DFT results

β-phase Si3N4(0001) with Si–H at 6.0 per nm² and NH at 6.0 per nm², recoil ejection of H from the surface, kick along the outward normal to the H atom, which has 1 H-N bond to the surface and lies 0.37 Å below the highest atom, 1.50 nm² cell at 0 K, one trajectory after a recoil of 5.23 eV
functional: r2SCAN molecular dynamics
instantaneous restoring force experienced by H at time 1.84 fs: 5.32 eV/Å
instantaneous restoring force experienced by H at time 4.6 fs: 2.78 eV/Å
instantaneous restoring force experienced by H at time 10.62 fs: 0.14 eV/Å
instantaneous restoring force experienced by H at time 18.39 fs: 0.01 eV/Å
instantaneous restoring force experienced by H at time 26.32 fs: 0.03 eV/Å
instantaneous restoring force experienced by H at time 34.43 fs: 0.02 eV/Å